hybrid DFT (HSE06) predicts that LuTi$_{2}$AlGa$_{3}$ (Fmm2) has a DOS near E$_{F}$ (about ±0.4 eV) of 0.545 states/eV per atom, a highest zone-center phonon frequency of the computed cell of 355.4 cm^-1 and a ΔE$_{mix}$ vs. I4/mmm LuTi$_{2}$Ga$_{4}$ and I4/mmm LuTi$_{2}$Al$_{4}$ of -2.677 meV/atom. optB88-vdW gives CaLaIrRuSn$_{2}$ (Pmm2) a DOS near E$_{F}$ (about ±0.4 eV) of 0.611 states/eV per atom and a ΔE$_{mix}$ vs. P4mm CaLaRu$_{2}$Sn$_{2}$ and P4mm CaLaIr$_{2}$Sn$_{2}$ of -10.09 meV/atom. hybrid DFT (HSE06) gives TiPd$_{3}$Si$_{8}$ (Pm-3m) (using the NiPd$_{3}$Si$_{8}$ cell parameters) a DOS near E$_{F}$ (about ±0.4 eV) of 0.271 states/eV per atom. BEEF-vdW predicts that Pd$_{2}$AgAu (P2/m) has a DOS near E$_{F}$ (about ±0.4 eV) of 0.667 states/eV per atom and a ΔE$_{mix}$ vs. R-3m PdAg and R-3m PdAu of -14.60 meV/atom.